AM05 gives rhombohedral SnCdRb2Br6 in R3, #146 an electron effective mass m* of 0.33 m₀.

GGA-PBEsol gives trigonal Ni9Pt2Mn in P-3m1, #164 a bulk modulus B of 222 GPa.